Calculated properties

[DFT-r2SCAN] amorphous Ga2O3, Ga atom (bonded to 4 O; to 5 O without the defect; 2.37 Å from the defect) at an O vacancy (charge +2; the missing O was bonded to 4 Ga; nearest metals Ga at 2.1 Å, Ga at 2.1 Å, Ga at 2.3 Å, Ga at 2.4 Å and Ga at 3.1 Å) (remark: not checked against measurements; a learned potential made the glass; without the cell's charged background, about 0.2 eV higher per unit of positive charge; with the core hole its sign may differ): initial-state Ga 1s binding-energy shift (relative to its element's mean in the defect-free film) = 0.64 eV, initial-state Ga 1s binding-energy shift (relative to the same atom without the defect) = 0.40 eV
[DFT-r2SCAN] amorphous In-Ga-Zn oxide (In:Ga:Zn = 2:1:3), Ga atom (bonded to 4 O; 3.48 Å from the defect) at an O vacancy holding one H (charge +1; as H on metal; the missing O was bonded to 2 In and 2 Zn; nearest metals Zn at 2.0 Å, In at 2.1 Å, In at 2.4 Å, Zn at 2.5 Å and Zn at 3.5 Å) (remark: not checked against measurements; a learned potential made the glass; without the cell's charged background, about 0.2 eV higher per unit of positive charge; with the core hole its sign may differ): initial-state Ga 1s binding-energy shift (relative to its element's mean in the defect-free film) = 0.27 eV, initial-state Ga 1s binding-energy shift (relative to the same atom without the defect) = 0.05 eV
[DFT-r2SCAN] a-In–Ga–Zn–O with cation ratio In:Ga:Zn = 3:2:1, Ga atom (bonded to 4 O; 3.42 Å from the defect) at an O vacancy holding one H (charge +1; as H on metal; the missing O was bonded to 1 In, 2 Ga and 1 Zn; nearest metals Ga at 1.8 Å, In at 2.0 Å, Ga at 2.6 Å, Zn at 3.1 Å and Ga at 3.2 Å) (remark: not checked against measurements; a learned potential made the glass; without the cell's charged background, about 0.2 eV higher per unit of positive charge; with the core hole its sign may differ): initial-state Ga 1s binding-energy shift (relative to its element's mean in the defect-free film) = -0.01 eV, initial-state Ga 1s binding-energy shift (relative to the same atom without the defect) = 0.08 eV
[DFT-r2SCAN] melt-quenched amorphous InGaZnO4 (quench rate 3 K/ps), Ga atom (with a share of the trapped electrons; neighbours O at 1.86, 1.91 and 1.95 Å; nearest metal Ga at 2.35 Å; 1.95 Å from the defect) at an O vacancy holding one H (charge -1; as H on metal; the missing O was bonded to 3 Ga; nearest metals Ga at 1.7 Å, Ga at 2.0 Å, Ga at 2.2 Å, Ga at 3.0 Å and Zn at 3.3 Å) (remark: not checked against measurements; a learned potential made the glass; metals trap two of the electrons, and in HSE06 such forms are almost never as stable as charge +1; without the cell's charged background, about 0.2 eV higher per unit of positive charge; with the core hole its sign may differ): initial-state Ga 1s binding-energy shift (relative to its element's mean in the defect-free film) = 0.22 eV, initial-state Ga 1s binding-energy shift (relative to the same atom without the defect) = -0.10 eV
[DFT-r2SCAN] amorphous In-Ga-Zn oxide (In:Ga:Zn = 1:4:1), Ga atom (bonded to 4 O; 2.47 Å from the defect) at an O vacancy (charge +2; the missing O was bonded to 1 In and 2 Ga; nearest metals In at 1.8 Å, Ga at 2.2 Å, Ga at 2.5 Å, In at 3.2 Å and Ga at 3.5 Å) (remark: not checked against measurements; a learned potential made the glass; includes a lasting rearrangement of the glass; without the cell's charged background, about 0.2 eV higher per unit of positive charge; with the core hole its sign may differ): initial-state Ga 1s binding-energy shift (relative to its element's mean in the defect-free film) = 0.41 eV, initial-state Ga 1s binding-energy shift (relative to the same atom without the defect) = 0.49 eV
[DFT-r2SCAN] a-In–Ga–Zn–O with cation ratio In:Ga:Zn = 1:2:1, Ga atom (bonded to 4 O; 3.08 Å from the defect) at an O vacancy holding one H (charge -1; as H on metal; the missing O was bonded to 1 In and 2 Ga; nearest metals Ga at 1.9 Å, Ga at 1.9 Å, Zn at 3.0 Å, Ga at 3.1 Å and Ga at 3.2 Å) (remark: not checked against measurements; a learned potential made the glass; it may ionize in a larger cell; metals trap two of the electrons, and in HSE06 such forms are almost never as stable as charge +1; includes a lasting rearrangement of the glass; without the cell's charged background, about 0.2 eV higher per unit of positive charge; with the core hole its sign may differ): initial-state Ga 1s binding-energy shift (relative to its element's mean in the defect-free film) = 0.15 eV, initial-state Ga 1s binding-energy shift (relative to the same atom without the defect) = 0.02 eV
[DFT-r2SCAN] Ga-Zn-O in the amorphous phase (Ga:Zn at. ratio 1:1), Ga atom (bonded to 4 O; 3.54 Å from the defect) at interstitial H (charge +1; as a hydroxyl; nearest metals Ga at 2.4 Å, Zn at 2.6 Å, Ga at 2.7 Å, Zn at 2.9 Å and Ga at 3.1 Å) (remark: not checked against measurements; a learned potential made the glass; without the cell's charged background, about 0.2 eV higher per unit of positive charge; with the core hole its sign may differ): initial-state Ga 1s binding-energy shift (relative to its element's mean in the defect-free film) = 0.10 eV, initial-state Ga 1s binding-energy shift (relative to the same atom without the defect) = 0.03 eV
[DFT-r2SCAN] amorphous In-Ga-Zn oxide (In:Ga:Zn = 2:3:1), Ga atom (neighbours O at 1.84, 1.85 and 1.86 Å; H at 1.56 Å; nearest metal Ga at 3.13 Å; 1.56 Å from the defect) at an O vacancy holding two H (charge 0; as two H on metals; the missing O was bonded to 1 In and 2 Ga; nearest metals Ga at 2.0 Å, In at 2.1 Å, Ga at 2.5 Å, In at 3.0 Å and Ga at 3.4 Å) (remark: not checked against measurements; a learned potential made the glass; with the core hole its sign may differ): initial-state Ga 1s binding-energy shift (relative to its element's mean in the defect-free film) = -0.24 eV, initial-state Ga 1s binding-energy shift (relative to the same atom without the defect) = 0.07 eV
[DFT-r2SCAN] In-Ga-O in the amorphous phase (In:Ga at. ratio 2:1), Ga atom (with a share of the trapped electrons; neighbours O at 1.88, 1.91, 1.95 and 2.11 Å; nearest metal Ga at 2.49 Å; 2.09 Å from the defect) at an O vacancy holding one H (charge -1; as H on metal; the missing O was bonded to 2 In and 2 Ga; nearest metals In at 1.9 Å, Ga at 2.1 Å, In at 2.2 Å, Ga at 2.3 Å and Ga at 3.4 Å) (remark: not checked against measurements; a learned potential made the glass; it may ionize in a larger cell; metals trap two of the electrons, and in HSE06 such forms are almost never as stable as charge +1; includes a lasting rearrangement of the glass; without the cell's charged background, about 0.2 eV higher per unit of positive charge; with the core hole its sign may differ): initial-state Ga 1s binding-energy shift (relative to its element's mean in the defect-free film) = -0.06 eV, initial-state Ga 1s binding-energy shift (relative to the same atom without the defect) = 0.15 eV
[DFT-r2SCAN] a-In–Ga–Zn–O with cation ratio In:Ga:Zn = 4:2:3, Ga atom (bonded to 4 O; 2.44 Å from the defect) at an O vacancy with one H 2.2 Å away (charge -1; as H on metal; the missing O was bonded to 2 In and 2 Ga; the metals nearest to the vacant site are In at 1.5 Å, Zn at 1.7 Å, In at 2.3 Å, Ga at 2.8 Å and Ga at 3.7 Å) (remark: not checked against measurements; a learned potential made the glass; metals trap two of the electrons, and in HSE06 such forms are almost never as stable as charge +1; without the cell's charged background, about 0.2 eV higher per unit of positive charge; with the core hole its sign may differ): initial-state Ga 1s binding-energy shift (relative to its element's mean in the defect-free film) = 0.14 eV, initial-state Ga 1s binding-energy shift (relative to the same atom without the defect) = 0.01 eV
[DFT-r2SCAN] Ga-Zn-O in the amorphous phase (Ga:Zn at. ratio 1:2), Ga atom (with a share of the trapped electrons; neighbours O at 1.90, 1.91 and 1.93 Å; nearest metal Zn at 2.60 Å; 5.35 Å from the defect) at interstitial H (charge -1; as a hydroxyl; nearest metals Zn at 2.5 Å, Zn at 2.6 Å, Ga at 2.7 Å, Zn at 2.7 Å and Ga at 2.7 Å) (remark: not checked against measurements; a learned potential made the glass; metals trap two of the electrons, and in HSE06 such forms are almost never as stable as charge +1; includes a lasting rearrangement of the glass; without the cell's charged background, about 0.2 eV higher per unit of positive charge; with the core hole its sign may differ): initial-state Ga 1s binding-energy shift (relative to its element's mean in the defect-free film) = 0.02 eV, initial-state Ga 1s binding-energy shift (relative to the same atom without the defect) = 0.15 eV
[DFT-r2SCAN] In-Ga-O in the amorphous phase (In:Ga at. ratio 1:1), Ga atom (bonded to 4 O; 3.72 Å from the defect) at an O vacancy (charge 0; the missing O was bonded to 3 Ga; nearest metals Ga at 1.5 Å, Ga at 1.6 Å, Ga at 2.4 Å, In at 3.4 Å and Ga at 3.4 Å) (remark: not checked against measurements; a learned potential made the glass; with the core hole its sign may differ): initial-state Ga 1s binding-energy shift (relative to its element's mean in the defect-free film) = 0.22 eV, initial-state Ga 1s binding-energy shift (relative to the same atom without the defect) = 0.08 eV
[DFT-r2SCAN] amorphous In-Ga-Zn oxide (In:Ga:Zn = 3:1:2), Ga atom (bonded to 4 O; to 5 O without the defect; 2.18 Å from the defect) at an O vacancy with one H 2.8 Å away (charge -1; as H on metal; the missing O was bonded to 2 In, 1 Ga and 1 Zn; the metals nearest to the vacant site are In at 1.5 Å, In at 2.1 Å, Zn at 2.2 Å, Ga at 2.2 Å and Ga at 3.4 Å) (remark: not checked against measurements; a learned potential made the glass; metals trap two of the electrons, and in HSE06 such forms are almost never as stable as charge +1; without the cell's charged background, about 0.2 eV higher per unit of positive charge; with the core hole its sign may differ): initial-state Ga 1s binding-energy shift (relative to its element's mean in the defect-free film) = 0.39 eV, initial-state Ga 1s binding-energy shift (relative to the same atom without the defect) = 0.23 eV
[DFT-r2SCAN] a-In–Ga–Zn–O with cation ratio In:Ga:Zn = 5:1:3, Ga atom (bonded to 4 O; 3.70 Å from the defect) at an O vacancy with one H 2.4 Å away (charge -1; as H on metal; the missing O was bonded to 2 In, 1 Ga and 1 Zn; the metals nearest to the vacant site are In at 1.5 Å, In at 1.8 Å, Zn at 2.6 Å, Ga at 2.9 Å and Zn at 3.7 Å) (remark: not checked against measurements; a learned potential made the glass; it may ionize in a larger cell; metals trap two of the electrons, and in HSE06 such forms are almost never as stable as charge +1; without the cell's charged background, about 0.2 eV higher per unit of positive charge; with the core hole its sign may differ): initial-state Ga 1s binding-energy shift (relative to its element's mean in the defect-free film) = -0.49 eV, initial-state Ga 1s binding-energy shift (relative to the same atom without the defect) = -0.37 eV
[DFT-r2SCAN] In-Ga-O in the amorphous phase (In:Ga at. ratio 1:5), Ga atom (bonded to 4 O; 2.62 Å from the defect) at an O vacancy holding two H (charge 0; as two H on metals; the missing O was bonded to 3 Ga; nearest metals Ga at 1.9 Å, Ga at 2.0 Å, Ga at 2.1 Å, Ga at 3.7 Å and Ga at 3.9 Å) (remark: not checked against measurements; a learned potential made the glass; with the core hole its sign may differ): initial-state Ga 1s binding-energy shift (relative to its element's mean in the defect-free film) = 0.67 eV, initial-state Ga 1s binding-energy shift (relative to the same atom without the defect) = 0.00 eV
[DFT-r2SCAN] amorphous In-Ga-Zn oxide (In:Ga:Zn = 4:1:1), Ga atom (bonded to 5 O; 3.28 Å from the defect) at an O vacancy holding two H (charge +2; as one H on metal and a hydroxyl; the missing O was bonded to 3 In and 1 Zn; nearest metals In at 2.1 Å, In at 2.3 Å, Zn at 2.3 Å, In at 2.6 Å and Ga at 3.3 Å) (remark: not checked against measurements; a learned potential made the glass; without the cell's charged background, about 0.2 eV higher per unit of positive charge; with the core hole its sign may differ): initial-state Ga 1s binding-energy shift (relative to its element's mean in the defect-free film) = -0.21 eV, initial-state Ga 1s binding-energy shift (relative to the same atom without the defect) = 0.07 eV
[DFT-r2SCAN] a-In–Ga–Zn–O with cation ratio In:Ga:Zn = 1:1:2, Ga atom (neighbours O at 1.83, 1.83, 1.83 and 1.93 Å; nearest metal Ga at 2.90 Å; 2.41 Å from the defect) at interstitial H (charge +1; as a hydroxyl; nearest metals Ga at 2.4 Å, Zn at 2.5 Å, Ga at 2.7 Å, Zn at 2.8 Å and In at 2.9 Å) (remark: not checked against measurements; a learned potential made the glass; without the cell's charged background, about 0.2 eV higher per unit of positive charge; with the core hole its sign may differ): initial-state Ga 1s binding-energy shift (relative to its element's mean in the defect-free film) = 0.54 eV, initial-state Ga 1s binding-energy shift (relative to the same atom without the defect) = 0.70 eV
[DFT-r2SCAN] a-In–Ga–Zn–O with cation ratio In:Ga:Zn = 2:1:1, Ga atom (with a share of the trapped electrons; neighbours O at 1.90, 1.91 and 1.96 Å; nearest metal In at 2.80 Å; 1.46 Å from the defect) at an O vacancy holding one H (charge -1; as H on metal; the missing O was bonded to 1 In, 1 Ga and 1 Zn; nearest metals Ga at 1.5 Å, In at 1.8 Å, Zn at 2.1 Å, In at 3.6 Å and In at 3.6 Å) (remark: not checked against measurements; a learned potential made the glass; it may ionize in a larger cell; metals trap two of the electrons, and in HSE06 such forms are almost never as stable as charge +1; without the cell's charged background, about 0.2 eV higher per unit of positive charge; with the core hole its sign may differ): initial-state Ga 1s binding-energy shift (relative to its element's mean in the defect-free film) = -0.08 eV, initial-state Ga 1s binding-energy shift (relative to the same atom without the defect) = 0.22 eV
[DFT-r2SCAN] a-In–Ga–Zn–O with cation ratio In:Ga:Zn = 1:1:4, Ga atom (bonded to 4 O; 2.35 Å from the defect) at interstitial H (charge -1; as a hydroxyl; nearest metals Ga at 2.4 Å, Ga at 2.6 Å, Ga at 2.6 Å, Zn at 2.7 Å and Zn at 2.8 Å) (remark: not checked against measurements; a learned potential made the glass; it may ionize in a larger cell; metals trap two of the electrons, and in HSE06 such forms are almost never as stable as charge +1; includes a lasting rearrangement of the glass; without the cell's charged background, about 0.2 eV higher per unit of positive charge; with the core hole its sign may differ): initial-state Ga 1s binding-energy shift (relative to its element's mean in the defect-free film) = 0.32 eV, initial-state Ga 1s binding-energy shift (relative to the same atom without the defect) = 0.14 eV
[DFT-r2SCAN] Ga-Zn-O in the amorphous phase (Ga:Zn at. ratio 2:1), Ga atom (bonded to 4 O; 3.41 Å from the defect) at an O vacancy holding two H (charge +2; as one H on metal and a hydroxyl; the missing O was bonded to 2 Ga and 2 Zn; nearest metals Ga at 1.9 Å, Zn at 1.9 Å, Ga at 2.4 Å, Zn at 2.5 Å and Zn at 3.3 Å) (remark: not checked against measurements; a learned potential made the glass; without the cell's charged background, about 0.2 eV higher per unit of positive charge; with the core hole its sign may differ): initial-state Ga 1s binding-energy shift (relative to its element's mean in the defect-free film) = -0.12 eV, initial-state Ga 1s binding-energy shift (relative to the same atom without the defect) = 0.11 eV
[DFT-r2SCAN] amorphous In-Ga oxide (In:Ga = 1:2), Ga atom (bonded to 4 O; 3.58 Å from the defect) at interstitial H (charge -1; as H on metal; nearest metals Ga at 1.7 Å, Ga at 1.9 Å, In at 3.3 Å, Ga at 3.4 Å and Ga at 3.4 Å) (remark: not checked against measurements; a learned potential made the glass; usually not the lowest form at this charge; without the cell's charged background, about 0.2 eV higher per unit of positive charge; with the core hole its sign may differ): initial-state Ga 1s binding-energy shift (relative to its element's mean in the defect-free film) = 0.18 eV, initial-state Ga 1s binding-energy shift (relative to the same atom without the defect) = -0.08 eV
[DFT-r2SCAN] Ga-Zn-O in the amorphous phase (Ga:Zn at. ratio 5:1), Ga atom (with a share of the trapped electrons; neighbours O at 1.87, 1.99 and 2.01 Å; nearest metal Ga at 2.53 Å; 1.18 Å from the defect) at an O vacancy with one H 2.0 Å away (charge -1; as H on metal; the missing O was bonded to 3 Ga; the metals nearest to the vacant site are Ga at 1.2 Å, Ga at 1.5 Å, Ga at 2.9 Å, Ga at 3.3 Å and Ga at 3.5 Å) (remark: not checked against measurements; a learned potential made the glass; metals trap two of the electrons; includes a lasting rearrangement of the glass; without the cell's charged background, about 0.2 eV higher per unit of positive charge; with the core hole its sign may differ): initial-state Ga 1s binding-energy shift (relative to its element's mean in the defect-free film) = 0.08 eV, initial-state Ga 1s binding-energy shift (relative to the same atom without the defect) = -0.13 eV